Calculated properties

| formula | symmetry | system | method | remark | result | experiment |
|---|---|---|---|---|---|---|
| ScGaO3 | C2/m | - | r²SCAN+rVV10 | - | calculated E_gap 4.18 eV | - |
| Mn8Fe3H22 | P-43m | - | r²SCAN | - | max. atomic moment 4.00 Bohr magnetons; magnetization 0.00 T; ferromagnetic stabilization energy relative to the lowest competing magnetic order -245 meV per magnetic atom | - |
| GdNiO3 | Pnma | (11-2) surface | r²SCAN | - | electron work function 5.87 eV | - |
| Cu2Zn5BeAl2Se4S6 | C2 | As-for-Se substitution | r²SCAN, against HSE06's band edges | - | depth ΔE of the deepest defect level from the closer of Ec and Ev 0.43 eV; acceptor charge transition level referenced to the VBM 0.43 eV; classical capture barrier height in the configuration coordinate diagram 4.49 eV; acceptor-related emission peak energy 2.19 eV | - |
| Mo2GaB2 | Pmmn | (001) surface | GGA-PBEsol | - | electron work function 3.95 eV | - |
| MnIn2I4 | I-42m | (001) face | the study of adsorption in HSE06 (starting from r²SCAN's structures) | - | ΔE_H* (HSE06) 1.39 eV | - |
| MnGaGe | P4/nmm | - | r²SCAN | - | average volume per atom 16.2 A^3/atom | - |
| Ca2Cu6Pt7AuO24 | P-1 | - | r²SCAN | the magnetic order is undecided | magnetization M 0.12 μB/atom | - |
| tungsten mononitride | Pm-3m | - | r²SCAN | - | mass density 14.29 g/cm^3; ΔE vs. competing phases -14 meV atom⁻¹; E_coh 6.86 eV per atom; electronic DOS g(EF) 0.26 per eV per atom | WN (phase not stated): density 15940 kg/m³ |
| Th2SiTe2 | R-3m | - | HSE06+D3 | - | magnetization M 0.00 μB/atom | - |
| TiBeC | P63/mmc | - | r²SCAN | - | mass density 4.42 g/cm^3; E_coh 5.99 eV per atom; electronic DOS g(EF) 0.147 per eV per atom | - |
| Cu3Au-type Pt3Ge | - | - | r²SCAN | - | formation energy -0.21 eV per atom | - |
| MoNi12Zn3 | P4/mmm | - | r²SCAN | - | formation energy -0.10 eV per atom | - |
| Ir14Zn14B | P3 | - | revTPSS | - | mass density 15.37 g/cm^3; electronic DOS g(EF) 0.40 per eV per atom | - |
| calcite-type AlBO3 | R-3c | - | HSE06, of the electrons alone, at long wavelengths | - | refr. index 1.734; birefringence Δn 0.073 | - |
| Na2SrTeI2 | Ibam | - | HSE | - | calculated minimum direct energy gap 3.62 eV | - |
| As2S9 | R32 | (0001) face | r²SCAN+rVV10 | - | E_vac − E_VBM 6.12 eV | - |
| scandium difluoride | P2_1/c | - | r²SCAN | - | mass density 3.34 g/cm^3; ΔE vs. competing phases 241 meV atom⁻¹; E_coh 5.47 eV per atom | - |
| Y2MnIr5B2 | P4/mbm | (101) face | r²SCAN | - | electron work function 3.45 eV | - |
| divanadium phosphide | Pnma | - | r²SCAN | - | formation energy -0.87 eV per atom | - |
| Y3IrO6 | R-3 | (0001) face | r²SCAN+rVV10 | may be polar | surface energy γ 1.52 J m⁻² | - |
| Mg2HfTiN4 | C2 | - | r²SCAN+rVV10 | - | calculated minimum direct energy gap 1.71 eV | - |
| iron vanadate-II | - | (011) face | r²SCAN | - | E_vac − E_VBM 7.59 eV | - |
| Sc2In2S | R-3m | - | r²SCAN+rVV10 | - | average volume per atom 22.3 A^3/atom | - |